Calculated properties

CsCl-type RuSi(110) with one adsorbed H atom per cell, 96 Å² surface cell by PBEsol + Boltzmann transport (remark: the same calculation in r2SCAN missed its lab check on pure metals; a wider cell would probably scatter more) -> diffuseness 1 - p of electron scattering (share of drift momentum lost, 0 if specular) 0.284, added resistivity times thickness per surface of a thick film (averaged over current directions) 8.80 μΩ cm nm, added resistivity times thickness per surface of a thick film (current along [001]) 4.81 μΩ cm nm, added resistivity times thickness per surface of a thick film (current along [1-10]) 12.79 μΩ cm nm, diffuse-scattering cross-section per defect 2.6 Å², rise in resistivity times thickness over the clean surface's, scaled to one defect per nm² 0.81 μΩ cm nm
H-saturated 4H-SiC(0001) with single-bilayer steps, reaction H* + H* → H2(g) (recombinative desorption) at two neighbouring atoms of a step's edge (C-H and C-H), periodic surface cell, 2.62 nm² by r2SCAN+rVV10 (remark: this method missed its lab check on barriers; a higher saddle may lie on the way; a spin crossing wasn't calculated; its electronic state is in doubt; the saddle covers only part of the step) -> reverse barrier (from the adsorbed products) 0.42 eV
Si(111)-2×2 with adatoms, otherwise clean, reaction CH3* + H* → CH4(g) (recombinative desorption) at an adatom and the nearest rest atom (Si-CH3 and Ge-H), periodic surface cell, 1.54 nm² by transition-state theory on HSE06-D3(BJ)//r2SCAN+rVV10 (remark: r2SCAN+rVV10 missed its lab check on barriers) -> log10 of the rate constant of crossing the barrier in s⁻¹ (400 °C) -6.6, log10 of the rate constant of crossing the barrier in s⁻¹ (600 °C) -1.4, log10 of the rate constant of crossing the barrier in s⁻¹ (800 °C) 1.8, log10 of the rate constant of crossing the barrier in s⁻¹ (1000 °C) 4.1
amorphous In-Ga oxide (In:Ga = 1:1), Ga atom (bonded to 4 O; 2.85 Å from the defect) at an O vacancy holding one H (charge +1; as H on metal; the missing O was bonded to 2 In and 1 Ga; nearest metals In at 1.8 Å, In at 2.0 Å, Ga at 2.8 Å, In at 3.6 Å and Ga at 3.7 Å) by HSE06 on r2SCAN geometries (remark: such values missed their lab check; a learned potential made the glass; includes a lasting rearrangement of the glass) -> quadrupole coupling C_Q of ⁷¹Ga -19.4 MHz
free-standing wurtzite (P6_3mc) AlN(0001) slab with 6 cation layers, 2×2 cell, adsorbates: NH2⁻ (positive face) and H⁺ (negative face), coverage 3 per 33 Å² on each face by r2SCAN on r2SCAN+rVV10 geometries (remark: not checked against measurements; sensitive to the arrangement of H) -> vacuum level at the polarization's positive face minus that at its negative face 1.56 eV
surface decomposition of SiBr2I2* to SiBrI2* + Br* on the Si termination of tetragonal-phase WSi2(112) by r2SCAN+rVV10//rev-vdW-DF2 (remark: the same calculation in rev-vdW-DF2 missed its lab check) -> energy of the transition state relative to the gas-phase reactant -0.89 eV
tetragonal Ta3B2 (P4/mbm), (111) single crystal, in-plane transport perpendicular to [10-1], fully diffuse surface scattering (p = 0) by r2SCAN + a Boltzmann size-effect model (remark: not checked against measurements; its bulk resistivity comes from a calculation that missed its lab check) -> square-wire resistivity at 295 K (5 nm wide) 48.3 μΩ cm, square-wire resistivity at 295 K (10 nm wide) 29.2 μΩ cm, square-wire resistivity at 295 K (20 nm wide) 19.5 μΩ cm
alpha-Si3N4 (P31c), Ge dopant on a Si site, Wyckoff position 6c, coordinated by 4 N at an average distance of 1.74 Å by HSE (remark: a further charge may be stable) -> highest stable charge 0.00 e, lowest stable charge -2 e
B-Nb2O5, C interstitial defect by DD-RSH-CAM (remark: a lower state may be missing; this method missed its lab check on levels) -> zero phonon line (hole capture at charge +3) 3.90 eV, relaxation energy (hole capture at charge +3) 1.18 eV, mean phonon energy (hole capture at charge +3) 90 meV, lower bound on the Huang Rhys factor (hole capture at charge +3) 13.0, classical barrier to nonradiative capture (hole capture at charge +3) 1.57 eV, emission peak if radiative (hole capture at charge +3) 2.72 eV
vacant Al site on the (112) surface of tetragonal D0_22 Al3Hf with Al termination, top atoms rearranged into the most stable geometry found in the bulk-terminated surface cell by RPBE (remark: not checked against measurements; its lowest form is Hf vacancy plus Hf on Al's site) -> effective formation energy (against the bulk, stoichiometric crystal at 300 °C) 0.86 eV
NaPd3H2 (Cmmm), r2SCAN structure, axes c < a < b by PBEsol + Boltzmann transport with a constant mean free path (remark: the same calculation in r2SCAN missed its lab check; the mean Hall coefficient's sign depends on the scattering that is assumed; so anisotropic that a polycrystal's value can lie far from the mean) -> ordinary weak-field Hall coefficient at 295 K (negative if electron-like) (field along a) 0.195 ×10⁻¹⁰ m³/C, ordinary weak-field Hall coefficient at 295 K (negative if electron-like) (field along b) 0.722 ×10⁻¹⁰ m³/C, ordinary weak-field Hall coefficient at 295 K (negative if electron-like) (field along c) 0.675 ×10⁻¹⁰ m³/C, ordinary weak-field Hall coefficient at 295 K (negative if electron-like) (averaged over directions) 0.531 ×10⁻¹⁰ m³/C
(110) surface of NiAl with 9.7 terrace F per nm², etch step *AlF2 + *F → AlF3(g) (the Al is an adatom, and takes F from the terrace), 0.92 nm^2 surface supercell by r2SCAN+rVV10 (remark: not checked against measurements; other bonds change too) -> reaction energy (to the separated products) 1.28 eV, reaction energy (to the adsorbed products, before desorption) -1.07 eV, desorption energy of the gaseous product 2.35 eV, desorption energy of the gaseous product (from its lowest adsorbed form found) 2.27 eV
θ-CuAl2 (I4/mcm), Zn dopant on an Al site by RPBE (remark: not checked against measurements) -> relaxation volume -0.2 Å³, slope of the formation energy with tensile biaxial strain in the (001) plane -15 meV/%, slope of the formation energy with tensile strain under uniaxial stress along [100] -5 meV/%
hexagonal TaN (P-6m2), structure type WC, uniaxial strain ⊥ (11-20), laterally clamped by GGA-PBEsol -> true tensile stress (at 18% tensile strain) 66.3 GPa, true tensile stress (at 21% tensile strain) 69.6 GPa, true tensile stress (at 24% tensile strain) 71.3 GPa, true tensile stress (at 27% tensile strain) 71.8 GPa, true tensile stress (at 30% tensile strain) 71.3 GPa, true tensile stress (at 33% tensile strain) 69.7 GPa
H3O⁺-mediated Si–N bond hydrolysis in Si(CH3)(NH2)2–NHSiH3 (SiCN cluster model) in aqueous solution, 3 additional explicit H₂O, etchant at 1 mol L⁻¹, associative reaction path by r2SCAN-D4/SMD//B3LYP-D4 (remark: this method missed its lab check; in ωB97M-V/SMD it lies below a neighboring minimum, so is no barrier from that side) -> Gibbs energy of the second transition state relative to the separated reactants (H transfer, 25 °C) -17.6 kJ/mol
isolated neutral Al–Te diatomic system, state: lowest found, energy reference: free atoms by scalar-relativistic r2SCAN (remark: not checked against measurements) -> interaction energy (0.5 Å apart) 1277.6 eV, interaction energy (0.6 Å apart) 754.5 eV, interaction energy (0.7 Å apart) 466.4 eV, interaction energy (0.8 Å apart) 285.9 eV, interaction energy (0.9 Å apart) 177.9 eV, interaction energy (1 Å apart) 114.2 eV
CHF2⁺ + CN dissociation channel of isolated CHF2CN⁺, parent molecule: difluoroacetonitrile by ωB97M-V//ωB97X-D3(BJ) (remark: not checked against measurements) -> dissociation energy at 0 K 0.66 eV
Si adsorbed on Al/Rh-terminated RhAl(110), lowest-energy site at a coverage of 1.3 Si/nm² by rev-vdW-DF2 -> largest displacement of a host atom 0.11 Å, strain energy of the host lattice 0.23 eV
amorphous InGaZnO4 with a low mass density of 5.53 g cm⁻³, O atom (bonded to 1 In, 1 Ga and 1 Zn; to 2 In, 1 Ga and 1 Zn without the defect; 3.84 Å from the defect) at interstitial H (charge +1; as a hydroxyl; nearest metals Ga at 2.4 Å, In at 2.7 Å, Ga at 2.8 Å, Zn at 2.9 Å and Ga at 2.9 Å) by r²SCAN (remark: such values missed their lab check; a learned potential made the glass) -> quadrupole coupling C_Q of ¹⁷O 3.83 MHz, field-gradient asymmetry η 0.34
N2 on the fluorinated (001) surface of monoclinic HfO2 carrying 7.6 bridging F atoms per nm², adsorbed as the whole molecule, 0.95 per square nanometre by r2SCAN+rVV10 (remark: one of several forms of this termination; the surface is metastable, as it has a lower form) -> shortest bond from adsorbate N to surface Hf 2.54 Å, largest change in N-N bond length on adsorption -0.001 Å
reaction H2* + F* → HF* + H* on Al-terminated RuAl(100) by optB88-vdW//rev-vdW-DF2 (remark: not checked against measurements) -> reaction energy (each species adsorbed separately) 1.66 eV
Si(100)-(2×1), with one OH and one H on each dimer, and every OH on the same side of the row, after replacing 3.4 OH per nm² by Cl, 1.18 nm² cell by r2SCAN+rVV10 (remark: this method missed its lab check on level shifts) -> highest occupied level of the slab's upper half (relative to vacuum) -5.88 eV, lowest unoccupied level of the slab's upper half (relative to vacuum) -4.50 eV
isolated neutral F–Cr diatomic system, lowest-energy electronic solution found, classical scattering integral over the repulsive part of the pair potential, energy as ECM by scalar-relativistic MP2 (remark: not checked against measurements) -> momentum-transfer cross section (at 100 eV) 2.17 Å², momentum-transfer cross section (at 300 eV) 1.23 Å², momentum-transfer cross section (at 1000 eV) 0.617 Å²
wurtzite ZnO (P63mc), Se on O's site, charge +1, spin 1/2, about C1 symmetry, nucleus: Se with 4 Zn at 2.38 to 2.49 Å, part of the defect and with the most spin by HSE (remark: the isotropic part lacks core polarization; in a test radical the isotropic part was over 25% off the all-electron value) -> principal ⁷⁷Se hyperfine value (smallest in size) -356 MHz, principal ⁷⁷Se hyperfine value (middle in size) -357 MHz, principal ⁷⁷Se hyperfine value (largest in size) 545 MHz
gaseous RhFCl2⁺, quartet, cation of: dichlorofluororhodium by ωB97X-D3(BJ) (remark: a ground state's spin is unsure) -> lowest Hirshfeld spin population on one Cl atom 0.45, highest Hirshfeld spin population on one Cl atom 0.52
a-InGaZnO (In:Ga:Zn = 4:1:1), H atom (neighbours In at 1.82 Å (which has 4 O), In at 2.10 Å (5 O); nearest O at 2.67 and 2.69 Å) at an O vacancy holding two H (charge 0; as two H on metals; the missing O was bonded to 3 In and 1 Zn; nearest metals In at 2.1 Å, In at 2.1 Å, In at 2.1 Å, In at 3.3 Å and In at 3.8 Å) by HSE06 on r2SCAN geometries (remark: such values missed their lab check, which had only other elements; a learned potential made the glass; includes a lasting rearrangement of the glass) -> quadrupole coupling C_Q of ²H 0.041 MHz, field-gradient asymmetry η 0.59
decomposition of surface-bound CHNH2 to surface-bound CHNH and hydrogen adatom on Co(0001) by r2SCAN+rVV10//rev-vdW-DF2 (remark: the same calculation in rev-vdW-DF2 missed its lab check) -> activation barrier from the adsorbed reactant 0.95 eV
hydrated C2F3O2⁻ ion in solution, singlet; ligand, in any protonation state: trifluoroacetate by ωB97M-V/SMD//B3LYP-D4 with 12 explicit outer waters -> mean total intrinsic atomic orbital charge on the outer waters -0.24 e
monoclinic Ga2O3, As dopant on an O site, charge +2, spin 1/2, on the O site with 3 Ga at a mean 1.91 Å, about C1 symmetry, nucleus: O with 3 Ga at 1.84 to 1.98 Å, 2.96 Å from the atom with the most spin by HSE (remark: this charge is never the stable one) -> net p spin on the atom (in its PAW sphere) 0.049 electrons
borophosphosilicate glass with three B and two P to 14 Si (modelled as Si28B6P4O75), one CO molecule by transition-state theory on r2SCAN+rVV10 (remark: not checked against measurements; the glass is a bond-switching model; uncertain by an order of magnitude or more; a real film may be far more permeable; in some cells what the saddle joins is unconfirmed, or the top is approximate, as no saddle converged) -> log10 of the permeability in mol/(m s Pa) (dilute gas, 25 °C, median over 5 cells) -27.8, log10 of the permeability in mol/(m s Pa) (dilute gas, 200 °C, median over 5 cells) -23.2, log10 of the permeability in mol/(m s Pa) (dilute gas, 400 °C, median over 5 cells) -20.8, log10 of the permeability in mol/(m s Pa) (dilute gas, 900 °C, median over 5 cells) -18.2
SiH2(NEt2)2 adsorbed on Mo(110), with half a layer of O in threefold hollows (2×1), coverage 0.55 per nm², intact by rev-vdW-DF2 (remark: at best metastable, as a reacted form is lower in r2SCAN+rVV10) -> shortest bond from adsorbate H to surface Mo 1.95 Å
ion-pair production in the gas phase (e + C2HCl3 → CHCl⁺ + CCl2⁻ + e), parent molecule: trichloroethylene by CCSD(T)//ωB97X-D3(BJ) (remark: not checked against measurements) -> thermochemical threshold energy at 0 K 13.30 eV